Simulation summary

vdW-DF-cx predicts that MnAs2Se2 [P-3m1] has a magnetic moment of 0.48 μB/atom.